Computed values

amorphous SiO2 with a methylated surface, used as a model of SiOCH, having 2.8 Si-CH3 and 1.4 OH per square nanometer, reaction O-H* + Ru(chd)(CO)3 → O-Ru(CO)3(chd·H)* (Ru(chd)(CO)3 = tricarbonyl(1,3-cyclohexadiene)ruthenium), 1.45 nm² supercell, gas pressure 10 Pa; transition-state theory on optB88-vdW//r2SCAN+rVV10 (remark: r2SCAN+rVV10 missed its lab check on sticking probabilities; one patch of a glass that a learned potential made; the slab may have a lower form); Arrhenius activation energy of the reaction from the adsorbed state at 250 °C: 1.17 eV; log10 k_fwd (k_fwd in s⁻¹, adsorbed reactant) at 250 °C: 0.5; log10 of the backward rate constant (s⁻¹) at 250 °C: 3.8; lg(rf / s⁻¹) per site, reverse reaction excluded, T = 250 °C: -6.6